Computed values

At the B3LYP-D4/C-PCM with 12 explicit outer waters level, aqueous [Co(HO2)(H2O)5]⁺ (octahedral, quartet, ligand bound by 1 O, protonated at O; ligand, in any protonation state: peroxide) shows an average Co–O(ligand) bond length of 2.007 angstrom, an average Co–OH₂ bond length of 2.164 angstrom, a total number of HBs donated to the outer solvating waters of 9 and a number of hydrogen bonds accepted from outer-sphere water molecules of 5.
At the B3LYP-D4/C-PCM with 12 explicit outer waters level, aqueous [Co(SO3)(H2O)5] (octahedral, quartet, ligand bound by 1 O; ligand, in any protonation state: sulfite) shows an average Co–O(ligand) bond length of 2.178 angstrom, an average Co–OH₂ bond length of 2.142 angstrom, a total number of HBs donated to the outer solvating waters of 7 and a number of hydrogen bonds accepted from outer-sphere water molecules of 8.
At the B3LYP-D4/C-PCM with 12 explicit outer waters level, aqueous [Co(HO2)3(H2O)3]⁻ (octahedral, quartet, ligand bound by 3 O, protonated at O ×3; ligand, in any protonation state: peroxide) shows an average Co–O(ligand) bond length of 2.066 angstrom, an average Co–OH₂ bond length of 2.202 angstrom, a total number of HBs donated to the outer solvating waters of 5 and a number of hydrogen bonds accepted from outer-sphere water molecules of 8.
At the B3LYP-D4/C-PCM with 12 explicit outer waters level, the aqueous species Co(NO2)(H2O)4⁺ (octahedral, quartet, ligand bound by 2 O; ligand, in any protonation state: nitrite) shows an average Co–O(ligand) bond length of 2.210 angstrom, an average Co–OH₂ bond length of 2.102 angstrom, a total number of HBs donated to the outer solvating waters of 8 and a number of hydrogen bonds accepted from outer-sphere water molecules of 3.
According to B3LYP-D4/C-PCM with 12 explicit outer waters, the aqueous species Co(H2PO2)(H2O)5⁺ (octahedral, quartet, ligand bound by 1 O; ligand, in any protonation state: hypophosphite) has an average Co–O(ligand) bond length of 2.097 angstrom, an average Co–OH₂ bond length of 2.146 angstrom, a total number of HBs donated to the outer solvating waters of 8 and a number of hydrogen bonds accepted from outer-sphere water molecules of 5.